| Crystal | Symmetry | System | experiment | Theory | Result |
|---|---|---|---|---|---|
| GaSbO4 | Cmmm | gap: HSE06, wavelength: 589, thickness: 500 | - | r2SCAN with independent particles and HSE06's gap | electronic permittivity by independent particles 3.76 |
| K3BP2 | C2/c | - | - | an independent-particle absorption spectrum (r2SCAN+rVV10, shifted to HSE06's gap) | electronic permittivity by independent particles 4.62; spread of the onset of absorption between polarisations 0.39 eV; calculated height of the onset of absorption above the band gap 0.43 eV |
| Th(CN2)2 | I4/mmm | gap: own, wavelength: 589, thickness: 500 | - | r2SCAN with independent particles and r2SCAN's gap | electronic permittivity by independent particles 5.09 |
| Nb2O2Cl3F | C2 | - | - | r2SCAN+rVV10 with independent particles and HSE06's gap | electronic permittivity by independent particles 4.85; limiting solar efficiency of a film 500 nm thick 13.0 %; absorption coefficient at 589 nm 1.50 per μm |
| K4NbSe4F | P-43m | - | - | r2SCAN with independent particles and HSE06's gap | electronic permittivity by independent particles 4.03; Abbe number 7.0; spread of the onset of absorption between polarisations 0.00 eV; limiting solar efficiency of a film 500 nm thick 2.6 %; absorption coefficient at 589 nm 0.00 per μm |
| NaBeAs | P63/mmc | - | - | r2SCAN+rVV10 with independent particles and HSE06's gap | electronic permittivity by independent particles 7.18; spread of the onset of absorption between polarisations 0.18 eV; limiting solar efficiency of a film 500 nm thick 10.7 %; absorption coefficient at 589 nm 0.00 per μm |
| zircon-type ScPO4 | I41/amd | - | - | an independent-particle absorption spectrum (r2SCAN, shifted to HSE06's gap) | electronic permittivity by independent particles 3.26; spread of the onset of absorption between polarisations 0.03 eV; absorption coefficient at 589 nm 0.00 per μm; birefringence at 589 nm 0.101; calculated height of the onset of absorption above the band gap 0.31 eV |
| LiNbO2 | P63/mmc | - | - | r2SCAN+rVV10 with independent particles and HSE06's gap | electronic permittivity by independent particles 7.79; spread of the onset of absorption between polarisations 0.52 eV; limiting solar efficiency of a film 500 nm thick 14.1 %; absorption coefficient at 589 nm 0.00 per μm |
| Li2TiBr6 | P-31m | gap: HSE06, wavelength: 589, thickness: 500 | - | r2SCAN+rVV10 with independent particles and HSE06's gap | electronic permittivity by independent particles 4.68 |
| Ag2MgGeS4 | I-4 | - | - | r2SCAN with independent particles and r2SCAN's gap | electronic permittivity by independent particles 6.13; spread of the onset of absorption between polarisations 0.20 eV |
| SbSBr | P21/m | gap: own, wavelength: 589, thickness: 500 | - | r2SCAN+D4 with independent particles and r2SCAN+D4's gap | electronic permittivity by independent particles 7.85 |
| Ca2(O2)F2 | P-3m1 | gap: HSE06, wavelength: 589, thickness: 500 | - | r2SCAN with independent particles and HSE06's gap | electronic permittivity by independent particles 2.45 |
| AgGaSe2 | P-4m2 | - | AgGaSe2 (chalcopyrite, I-42d): electronic permittivity 6.8 | r2SCAN+rVV10 with independent particles and r2SCAN+rVV10's gap | electronic permittivity by independent particles 8.79; spread of the onset of absorption between polarisations 0.65 eV |
| double perovskite LiSr2ReO6 | Fm-3m | - | - | r2SCAN with independent particles and HSE06's gap | electronic permittivity by independent particles 4.99; Abbe number 12.5; spread of the onset of absorption between polarisations 0.00 eV; limiting solar efficiency of a film 500 nm thick 1.7 %; absorption coefficient at 589 nm 0.00 per μm |
| CsLuZnTe3 | Cmcm | - | - | r2SCAN+rVV10 with independent particles and r2SCAN+rVV10's gap | electronic permittivity by independent particles 6.85; spread of the onset of absorption between polarisations 0.78 eV |
| ZnIn2Te4 | I-4 | - | - | r2SCAN+rVV10 with independent particles and r2SCAN+rVV10's gap | electronic permittivity by independent particles 9.31; spread of the onset of absorption between polarisations 0.08 eV |
| Li4Mg2ON2 | R3m | - | - | r2SCAN+rVV10 with independent particles and HSE06's gap | electronic permittivity by independent particles 3.92; spread of the onset of absorption between polarisations 1.26 eV; limiting solar efficiency of a film 500 nm thick 9.4 %; absorption coefficient at 589 nm 0.00 per μm |
| ScSCl | Pmmn | - | - | r2SCAN with independent particles and HSE06's gap | electronic permittivity by independent particles 4.80; Abbe number 12.6; spread of the onset of absorption between polarisations 0.50 eV; limiting solar efficiency of a film 500 nm thick 1.4 %; absorption coefficient at 589 nm 0.00 per μm |
| SrCuScS3 | Cmcm | - | - | an independent-particle absorption spectrum (r2SCAN, shifted to HSE06's gap) | electronic permittivity by independent particles 6.44; long-wave birefringence by independent particles 0.139; long-wave refractive index by independent particles 2.54; spread of the onset of absorption between polarisations 0.68 eV; calculated height of the onset of absorption above the band gap 0.66 eV |
| Na2PdSe2 | Cmc21 | gap: own, wavelength: 2000, thickness: 500 | - | r2SCAN with independent particles and r2SCAN's gap | electronic permittivity by independent particles 8.26 |
| hexagonal GeSb2Te4 | R-3m | - | - | r2SCAN+D4 with independent particles and r2SCAN+D4's gap | electronic permittivity by independent particles 39.86; spread of the onset of absorption between polarisations 0.02 eV |
| ThZrBr8 | C2 | - | - | r2SCAN+rVV10 with independent particles and HSE06's gap | electronic permittivity by independent particles 3.94; Abbe number 17.9; spread of the onset of absorption between polarisations 0.06 eV; limiting solar efficiency of a film 500 nm thick 0.2 %; absorption coefficient at 589 nm 0.00 per μm |
| Cs2SiTe3 | C2/m | - | - | r2SCAN+rVV10 with independent particles and r2SCAN+rVV10's gap | electronic permittivity by independent particles 5.28; spread of the onset of absorption between polarisations 0.23 eV |
| MgTeCl6 | P-31m | - | - | r2SCAN+rVV10 with independent particles and G0W0's gap | electronic permittivity by independent particles 3.45; Abbe number 28.8; spread of the onset of absorption between polarisations 0.03 eV; limiting solar efficiency of a film 500 nm thick 0.0 %; absorption coefficient at 230 nm 0.00 per μm |